DFT results

Co₇AlO₁₂ in No. 148 | r2SCAN | shear modulus: 168 GPa | Young's modulus: 419 GPa
Zr4Au2C3 in P4/mmm | r2SCAN | calculated band gap: 0.00 eV
NaSc₆RuI₁₂ in No. 146 | r2SCAN+rVV10 | energy of formation: -1.26 eV/atom
MgMnTa₄O₁₂ in No. 65 | HSE06 | largest atomic moment: 4.20 μB | magnetisation: 0.00 T | lead of parallel spins over the best other order: -4 meV per magnetic atom
La₄Au₃Ge in No. 25 | r2SCAN (remark: the magnetic order is undecided) | largest atomic moment: 0.05 μB | magnetisation: 0.01 T | size of the spin polarisation at Fermi level: 2 % | lead of parallel spins over the best other order: 1 meV per magnetic atom
Sb7Te in C2/m, (20-1) surface | r2SCAN+rVV10 | work function: 4.55 eV
Li2Sc2Hf3N6 in R-3m | r2SCAN | volume: 10.8 Å³/atom
Sr₂NiF₆ in No. 147 | r2SCAN+U+rVV10 | bulk modulus: 90 GPa
Ag2GeTeO6 in R3 | r2SCAN+rVV10 | bulk modulus: 124 GPa
ordered NaSe₀.₅S₀.₅ in No. 187 | HSE06 | calculated least direct gap: 1.76 eV | calculated band gap with spin-orbit coupling: 1.65 eV
Zr₂NF₂ in No. 164 | r2SCAN | density: 5.94 g/cm³ | energy above competing phases: 136 meV/atom | cohesive energy: 6.28 eV/atom | states at Fermi level: 0.20 per eV per atom
Bi₁₅TcO₈Se₁₆ in No. 99 | r2SCAN+rVV10 | calculated band gap: 0.85 eV
ZnHfN₂(011̄1) in No. 156 | r2SCAN+rVV10 (remark: may be polar) | surface energy: 1.97 J/m2
barium antimonate in No. 162 | r2SCAN | bulk modulus: 96 GPa
nitratine (sodium nitrate) in No. 167, (101̄4)-oriented surface | r2SCAN+rVV10 | ionization energy: 6.78 eV
Lu₈Hf₃Se₁₈ in No. 5 | r2SCAN+rVV10 | net moment: 0.00 μB/atom
ScZrNi in P4/mbm | r2SCAN | density: 5.77 g/cm³ | energy above competing phases: 99 meV/atom | cohesive energy: 5.05 eV/atom | states at Fermi level: 1.11 per eV per atom
ordered Zr₀.₇₅Ti₀.₂₅O₂ in No. 121 | PBEsol | calculated least direct gap: 3.52 eV
Pt2Bi3 in R-3 | r2SCAN | volume: 25.5 Å³/atom
ordered Hf₁.₅Ti₀.₅Po in No. 99 | r2SCAN+D4 | largest atomic moment: 0.23 μB | magnetisation: 0.00 T | size of the spin polarisation at Fermi level: 14 %
DyH₂Cl in No. 164 | r2SCAN+rVV10 | volume: 14.3 Å³/atom
RbCuTe in P63/mmc | r2SCAN | bulk modulus: 32 GPa
Ba₈O(O₂)₇ in No. 129 | r2SCAN | electronic permittivity by r2SCAN: 3.44
CsCl-type IrGa | r2SCAN | shear modulus: 69 GPa | Young's modulus: 190 GPa